Computed values

formula	method	magnetic moment per atom [μB/atom]
quadruple perovskite calcium copper ruthenate	r2SCAN meta-GGA	0.25